Simulation summary

| Crystal | Space group | Theory | Result |
|---|---|---|---|
| CeMo₂SbO₉ | C2/c | r2SCAN+U | electron band mass 4.10 m_e |
| Sr₂ZnHfS₅ | Cmc2₁ | r²SCAN | Zn 3d electron count per atom (filled states) 10; barycentre of the filled part of the Zn 3d band referenced to the valence band edge E_v -6.09 eV; Hf 5d electron count per atom (filled states) 2.6; S 3p electron count per atom (filled states) 5.1; barycentre of the filled part of the S 3p band referenced to the valence band edge E_v -2.10 eV |
| KGdMnS3 | Cmcm | r2SCAN+rVV10 | formation enthalpy -1.77 eV/atom |
| YMgNi₂ | Amm2 | r²SCAN | reflectivity at 450 nm 51 %; reflectivity at 550 nm 55 %; reflectivity at 633 nm 58 %; reflectivity at 650 nm 59 % |
| Mg₂Rh₅GeB₂ | P4/mbm | r²SCAN | bulk modulus K 208 GPa |
| ZrFeP | P4/nmm | r²SCAN | total magnetic moment per atom 0.00 μB/atom |
| CrPd₆Au₅ | P2/m | r²SCAN | N_3d(E_F) of Cr in states/(eV·Cr atom) 1.89; N_4d(E_F) of Pd in states/(eV·Pd atom) 0.76; N_5d(E_F) of Au in states/(eV·Au atom) 0.18 |
| Y₆PdBr₁₀ | P1̄ | r2SCAN+rVV10 shifted to the HSE06 gap | calculated excess of the optical onset over the energy gap 0.15 eV; absorption threshold for vertical transitions at α = 10 μm⁻¹ 1.10 eV; 589 nm absorption coefficient due to k-conserving transitions 9.3 per μm; maximum theoretical PV efficiency for a 0.5-micrometer-thick absorber (direct absorption only) 20.7 % |
| DyMn2O5 | Pbam | r2SCAN+U | separation of the two highest valence bands in the VBM spin channel 0.00 eV |
| PdPt₄ | Immm | r²SCAN | avg. Bader vol. (Pd) 13.7 Å^3; avg. Bader vol. (Pt) 15.6 Å^3 |
| Ni₄Zn₃Sn | I4/mmm | r²SCAN | real part of the dielectric function at 633 nm -5.8; Im(ε) at 633 nm 11 |
| PtSe₂F | P1̄ | r2SCAN+rVV10 | electron band mass 0.41 m_e |
| Rb2NpF7 | C2/c | r2SCAN+U | total magnetic moment per atom 0.20 μB/atom |
| Ba₂GeS₅ | Cm | r2SCAN+rVV10 | modulus of the germanium nuclear quadrupole coupling e²Qq/h 35.4 MHz; highest nuclear quadrupole resonance frequency of germanium 5.82 MHz |
| C₁₆H₁₇F₃N₂O₂ | P1̄ | r2SCAN+rVV10 | V/N 9.0 A^3/atom |
| C24H20BRb | I-42m | r2SCAN+rVV10 | bulk/shear modulus ratio 2.11; longitudinal sound velocity v_L 3.46 km s⁻¹; speed of sound (transverse waves) 1.86 km s⁻¹; average acoustic velocity 2.08 km s⁻¹; Debye temperature 283 K; minimum lattice thermal conductivity 0.83 W m⁻¹ K⁻¹ |